{"formula": "ordered AlAs0.875Sb0.125", "sg": "Pmm2", "case": "substitutional Si impurity at the Al site (site 6 of 6), 1 in 16", "xc": "PBEsol", "remark": "doubtful", "substitutional energy [eV]": 1.5}
{"formula": "BaAsP2", "sg": "P-1", "xc": "HSE06", "mass per unit volume [g/cm3]": 4.417, "mean nearest-neighbour (NN) spacing [Å]": 2.469, "lattice constant a [Å]": 4.847, "cell length b [Å]": 7.056, "c [Å]": 7.097, "average nearest-neighbor distance around P (CN = 2) [Å]": 2.216}
{"formula": "SrBeSbH", "sg": "P3m1", "case": "substitutional Sn impurity at the Sb site, 1 in 9", "xc": "r2SCAN", "lattice constant a [Å]": 4.258, "c [Å]": 4.889, "average of the 3 shortest interatomic distances from the doping site [Å]": 2.522, "ΔV_atom/V_atom [%]": 0.108}
{"formula": "VCuAl", "case": "(001) surface slab, about 8 Å thick, with Au for the outermost Cu", "xc": "HISS", "computed energy gap [eV]": 0.0}
{"formula": "HfFe5", "sg": "F-43m", "case": "Al substituting for Fe (16-fold site), 1 in 20", "xc": "r2SCAN", "lattice constant a [Å]": 6.841, "average of the 16 shortest interatomic distances from the doping site [Å]": 2.870, "ΔV_atom/V_atom [%]": 0.086}
{"formula": "TiV2 (10-10)", "sg": "P6_3/mmc", "case": "8.7 Å film", "xc": "HSE06", "computed energy gap [eV]": 0.0}
{"formula": "La8PtAs3Te4", "sg": "R-3m", "case": "neutral Te interstitial, 32-atom cell", "xc": "HISS", "electronic DOS in a window of about ±0.4 eV centered on the Fermi energy [states/eV per atom]": 0.406}
{"formula": "Cu2GeSeTe2", "sg": "Cmc2_1", "case": "neutral Ge on the Se site, 36-atom cell, from the pure elements", "xc": "r2SCAN+SOC", "remark": "doubtful: it includes the strain energy of another functional's geometry", "formation energy [eV]": 0.8}
{"formula": "Sc4Ru2ZnGa", "sg": "R-3m", "case": "substitutional Al impurity at the Zn site, 1 in 4", "xc": "r2SCAN+D3(BJ)-ATM", "electronic DOS in a window of about ±0.4 eV centered on the Fermi energy [states/eV per atom]": 0.497}
{"formula": "FePtPdCu", "sg": "I-4m2", "xc": "PBEsol+DMFT", "maximum dynamically screened moment of a d shell in the paramagnetic state [μ_B]": 2.878, "max. d-shell μ_inst [μ_B]": 3.009}
{"formula": "V4CrMn", "sg": "P4/mmm", "case": "neutral vacancy on the vanadium sublattice (next to 1 Cr, 4 Mn and 9 V), 24-atom cell, from the pure elements", "xc": "PBEsol", "formation energy [eV]": 3.8}
{"formula": "ordered Rb0.5K0.5N2", "sg": "C2/m", "xc": "r2SCAN+SOC", "remark": "doubtful: it includes the strain energy of another functional's geometry", "formation enthalpy [eV per atom]": -0.2}
{"formula": "K2AuCoO4", "sg": "Amm2", "case": "(010) surface, 4.4 Å film", "xc": "r2SCAN", "γ_surf [J/m²]": 0.2}
{"formula": "NbMo", "case": "(110) surface slab, about 9 Å thick", "xc": "r2SCAN", "electronic DOS in a window of about ±0.2 eV centered on the Fermi energy [states/eV per atom]": 0.858}
{"formula": "KTeOF3", "sg": "P2_1", "case": "neutral vacancy on the F sublattice (site 1 of 3), 24-atom cell", "xc": "HSE06", "remark": "doubtful", "maximum spin magnetic moment on a single atom [μ_B]": 0.121}
{"formula": "ZnGa2Se2S2", "sg": "P-42m", "xc": "HSE06", "computed energy gap [eV]": 2.5}